crystal  system  theory  remark  result
isolated Ni⁰–Pd⁰ atom pair  putative electronic ground state  scalar-relativistic r2SCAN  -  energy gap between the two lowest electronic configurations found at 1.5 Å 0.17 eV; energy gap between the two lowest electronic configurations found at 1.6 Å 0.29 eV; energy gap between the two lowest electronic configurations found at 1.8 Å 0.12 eV; energy gap between the two lowest electronic configurations found at 2 Å 0.08 eV
HNEtMe adsorbed on bare Rh(111)  molecularly adsorbed at 1.01 per nm²  r2SCAN+rVV10  -  total Bader charge summed over the adsorbate atoms, net of nuclear charge 0.16 e; Φ(with adsorbate) − Φ(without adsorbate) -1.25 eV
silver on the Al sublattice at the Σ3 (112)[1$\bar{1}$0] symmetric tilt grain boundary in NiAl with the CsCl structure  GB solute coverage = 1.24 atoms nm⁻²  DFT (r2SCAN)  -  nearest-neighbor Ag-Al distance (shortest) 2.50 Å; nearest-neighbor Ag-Ni distance (shortest) 2.57 Å; net Bader charge of the Ag solute atom -0.64 e; grain boundary expansion relative to the clean boundary, measured along the boundary normal 0.02 Å
dissociation of gaseous Te(SH) into Te and SH  -  CCSD(T)//ωB97X-D3(BJ)  not checked against measurements  BDE(0 K) 2.19 eV